r2SCAN+rVV10 with HSE06 band edges + a hydrogenic model with r2SCAN's band mass run on 1T-HfS2 in No. 164, Cl_S (remark: this method missed its lab check) finished: transition level above valence band (+1/0) = 1.83 eV, transition level below conduction band (+1/0) = 0.02 eV